* Cd3As2S8 in P-4n2, (111) surface: r2SCAN+rVV10 (remark: about 0.6 eV more on a face of like energy) semilocal ionisation energy 6.47 eV, semilocal electron affinity 4.11 eV
* As2OS2 in P21/c, (010)-oriented surface, against: water: r2SCAN+rVV10 semilocal ionisation energy 6.01 eV, semilocal electron affinity 3.48 eV
* Cd4TiO2F8 in P4/nmm, (001)-oriented surface: r2SCAN+rVV10 semilocal ionisation energy 7.97 eV, semilocal electron affinity 6.25 eV
* ilmenite-type MgGeO3 in R-3, (0001) surface: DFT (r2SCAN) semilocal ionisation energy 5.91 eV, semilocal electron affinity 1.06 eV
* Ba4Bi2RhIrO10 in C2, (001)-oriented surface: DFT (r2SCAN) (remark: from the mean of two faces 0.7 eV apart) semilocal ionisation energy 2.25 eV, semilocal electron affinity 1.84 eV
* K2ScCuP2 in P-4m2, (001) surface: r2SCAN+rVV10 semilocal ionisation energy 1.58 eV, semilocal electron affinity 0.08 eV
* Cs3TlNi2Te4 in Cmcm, (110)-oriented surface: DFT (r2SCAN) (remark: the crystal distorts in a learned potential) semilocal ionisation energy 3.05 eV, semilocal electron affinity 2.25 eV
* Cs6Sb2Se7 in P21, (100)-oriented surface: r2SCAN+rVV10 semilocal ionisation energy 3.25 eV, semilocal electron affinity 1.58 eV
* HgZn6Ga2S9Cl2 in Imm2, (010) surface: r2SCAN+rVV10 semilocal ionisation energy 7.40 eV, semilocal electron affinity 5.43 eV
* Cs3SbSe4 in Pnma, (010)-oriented surface: r2SCAN+rVV10 semilocal ionisation energy 4.19 eV, semilocal electron affinity 2.15 eV
* CrTiMoO8 in P21/m, (001)-oriented surface: r2SCAN+rVV10 semilocal ionisation energy 8.90 eV, semilocal electron affinity 6.78 eV
* lithium dichromate in C2/m, (001)-oriented surface: r2SCAN+rVV10 semilocal ionisation energy 8.44 eV, semilocal electron affinity 5.91 eV
* MgFeRu3Os2Al2Si7 in P-1, (10-1)-oriented surface: r2SCAN+rVV10 (remark: about 1.0 eV more on a face of like energy) semilocal ionisation energy 3.54 eV, semilocal electron affinity 3.20 eV
* Zn2Ni(BF4)2F6 in P-3, (0001) surface: r2SCAN+rVV10 semilocal ionisation energy 11.19 eV, semilocal electron affinity 9.17 eV
* LiMoO2(AsO4) in Pna21, (100)-oriented surface: r2SCAN+rVV10 semilocal ionisation energy 8.53 eV, semilocal electron affinity 5.61 eV
* PbGa7O9F7 in P2, (100)-oriented surface: r2SCAN+rVV10 semilocal ionisation energy 8.18 eV, semilocal electron affinity 6.09 eV
* ThHf2O6 in Pbcn, (311)-oriented surface, against: GaN: DFT (r2SCAN) semilocal ionisation energy 7.12 eV, semilocal electron affinity 1.80 eV
* Al4Sb2Te3 in Imm2, (110) surface: r2SCAN+rVV10 semilocal ionisation energy 5.05 eV, semilocal electron affinity 3.84 eV
* CrB6O12 in R-3, (0001) surface: r2SCAN+rVV10 semilocal ionisation energy 8.15 eV, semilocal electron affinity 6.62 eV
* HgBeO2 in I-42d, (110)-oriented surface: r2SCAN+rVV10 semilocal ionisation energy 6.10 eV, semilocal electron affinity 5.62 eV
* Li6TeS2 in Immm, (101)-oriented surface: DFT (r2SCAN) semilocal ionisation energy 4.29 eV, semilocal electron affinity 1.39 eV
* Cs2CaSiTe4 in I-42m, (110) surface: r2SCAN+rVV10 (remark: about 2.1 eV more on a face of like energy) semilocal ionisation energy 3.45 eV, semilocal electron affinity 1.47 eV
* Ga2AlGe3As3O18 in P312, (0001)-oriented surface, against: GaN: r2SCAN+rVV10 semilocal ionisation energy 9.59 eV, semilocal electron affinity 6.70 eV
* β-lead(II) oxide, (001)-oriented surface, atoms: as cut, against: water: r2SCAN+rVV10 semilocal ionisation energy 5.34 eV, semilocal electron affinity 2.96 eV